First-principles data

At the r2SCAN meta-GGA level, Sc6RuGa5 [Cmmm] shows an electronic DOS at the Fermi energy of 0.35 per eV per atom.
According to r2SCAN meta-GGA, ZrCu9 [C2/m] has an electronic DOS at the Fermi energy of 0.40 per eV per atom.
At the r2SCAN meta-GGA level, HfTi3Zn2 [P4/mmm] shows an electronic DOS at the Fermi energy of 0.82 per eV per atom.
According to r2SCAN meta-GGA, CaPtAs2 [P2/m] has an electronic DOS at the Fermi energy of 0.099 per eV per atom.
According to r2SCAN meta-GGA, La8CuAg2 [C2/m] has an electronic DOS at the Fermi energy of 0.91 per eV per atom.
At the r2SCAN meta-GGA level, TiNiRhGa [F-43m] shows an electronic DOS at the Fermi energy of 0.16 per eV per atom.
At the r2SCAN meta-GGA level, Cr12Al17 [I-43m] shows an electronic DOS at the Fermi energy of 0.49 per eV per atom.
At the r2SCAN meta-GGA level, Sn2GeAsP2 [Fmm2] shows an electronic DOS at the Fermi energy of 0.25 per eV per atom.